Calculated properties

We ran rMS-RPBEl on BaRuFeS6 [P-6m2, no. 187] and found that its energy of formation is -0.5 eV per atom.

When In3AlP3As [Pmm2] is calculated with vdW-DF3-opt1, the energy of formation is -0.3 eV per atom.

When CdHg4S3Te2 [R3m, no. 160] is calculated with DFT-HSE06, the energy of formation is -0.3 eV per atom.

When Y4ZrAl5 [P4/mmm] is calculated with AM05 (remark: doubtful: it includes the strain energy of another functional's geometry), the energy of formation is -0.4 eV per atom.

When BaSrBiBr [R-3m, no. 166] is calculated with r²SCAN+SOC, the energy of formation is -1.7 eV per atom.

When MgBeSe2 [I-42d, no. 122] is calculated with r²SCAN+D3(BJ)-ATM, the energy of formation is -1.2 eV per atom.

We ran DFT-r2SCAN on Ta3TiV2C6 [P4mm, no. 99] and found that its energy of formation is -0.7 eV per atom.

When Hg2Zn3S5 [R3m] is calculated with DFT-PBEsol, the energy of formation is -0.5 eV per atom.

We ran r²SCAN+rVV10+SOC on Ba2CaPb3S6 [C2/m, no. 12] and found that its energy of formation is -1.5 eV per atom.

When Li2PtSb [F-43m, no. 216] is calculated with DFT-r2SCAN, the energy of formation is -0.7 eV per atom.

We ran SCAN on Al5PSb4 [I-4, no. 82] (remark: doubtful: it includes the strain energy of another functional's geometry) and found that its energy of formation is -0.3 eV per atom.

We ran DFT-PBEsol on K4AuHCl2 [P2/m] and found that its energy of formation is -1.0 eV per atom.